Simulation summary

rhombohedral CrMnTe2 [R3m], (11-20) slab, 4.4 Å film by PBEsol -> density of states within about 0.2 eV of the Fermi level 0.581 states/eV per atom, spin polarisation near the Fermi level 98.55 %, largest spin moment on one atom 4.699 μB
orthorhombic TiNbSi4 [F222] by LDA -> density of states within about 0.2 eV of the Fermi level 0.265 states/eV per atom
tetragonal CoNiAl2 [P4/mmm], (110) slab, 6.0 Å film by LDA -> density of states within about 0.2 eV of the Fermi level 0.679 states/eV per atom
vanadium dioxide, film with its surfaces parallel to the (100) planes, about 11 Å thick by PW91 -> density of states within about 0.2 eV of the Fermi level 0.446 states/eV per atom, spin polarisation near the Fermi level 89.70 %, largest spin moment on one atom 1.242 μB
vulcanite (copper monotelluride) [Pmmn], ultrathin sheet, 2 layers by LDA -> density of states within about 0.2 eV of the Fermi level 0.338 states/eV per atom
orthorhombic VPtNi [Pmmm] by r2SCAN -> density of states within about 0.2 eV of the Fermi level 0.758 states/eV per atom
monoclinic PtNiGeSi [P21/m], (010) slab, 7.2 Å film by PBE -> density of states within about 0.2 eV of the Fermi level 0.553 states/eV per atom
LiSc [P4/nmm], (100) surface, 9.6 Å film by PBEsol -> density of states within about 0.2 eV of the Fermi level 1.355 states/eV per atom
FeB-type titanium monosilicide [Pnma], (001) slab, 19.9 Å film by LDA (VWN) -> density of states within about 0.2 eV of the Fermi level 0.599 states/eV per atom
PtPb4 [Ccce], (001) surface, 6.7 Å film by PBEsol (remark: doubtful) -> density of states within about 0.2 eV of the Fermi level 0.643 states/eV per atom
trigonal NbSSe [P-3m1], ultrathin sheet, 4 layers by PBEsol -> density of states within about 0.2 eV of the Fermi level 0.863 states/eV per atom
B11 TiCu by PBE -> density of states within about 0.2 eV of the Fermi level 0.624 states/eV per atom, mean Fermi velocity 3.781 10⁵ m/s
cobalt monoboride, film with its surfaces parallel to the (100) planes, about 8 Å thick by PBE -> density of states within about 0.2 eV of the Fermi level 0.766 states/eV per atom
monoclinic TaSnSe4 [P2/m] by r2SCAN -> density of states within about 0.2 eV of the Fermi level 0.390 states/eV per atom
fluorite-type PtIn2, (111) slab, 14.9 Å film by WC -> density of states within about 0.2 eV of the Fermi level 0.419 states/eV per atom
hexagonal TaWN2 [P-6m2], (11-20) slab, 5.8 Å film by rev-vdW-DF2 -> density of states within about 0.2 eV of the Fermi level 0.536 states/eV per atom
trigonal SrAl2Si2 [P-3m1], (10-11) slab, 13.0 Å film by PBEsol (remark: doubtful) -> density of states within about 0.2 eV of the Fermi level 0.068 states/eV per atom
γ′-TaCo3, (111) slab, 8.3 Å film by PBEsol -> density of states within about 0.2 eV of the Fermi level 1.579 states/eV per atom
AuGa, film with its surfaces parallel to the (001) planes, about 13 Å thick, with Sn for the outermost Ga by PBEsol -> density of states within about 0.2 eV of the Fermi level 0.428 states/eV per atom
Mn3Ir [P63/mmc] by PBE -> density of states within about 0.2 eV of the Fermi level 1.075 states/eV per atom
rhombohedral LaNi2Si [R-3m], (11-20) slab, 4.0 Å film by PBE -> density of states within about 0.2 eV of the Fermi level 0.955 states/eV per atom
palladium, (111) slab, 9.0 Å film by LDA -> density of states within about 0.2 eV of the Fermi level 2.183 states/eV per atom
Hf2Au, film with its surfaces parallel to the (001) planes, about 12 Å thick, with Mn for the outermost Hf by r2SCAN -> density of states within about 0.2 eV of the Fermi level 0.502 states/eV per atom, spin polarisation near the Fermi level -6.87 %, largest spin moment on one atom 4.346 μB
rhombohedral TaNbCN [R3m], (11-20) slab, 9.4 Å film by optB88-vdW -> density of states within about 0.2 eV of the Fermi level 0.450 states/eV per atom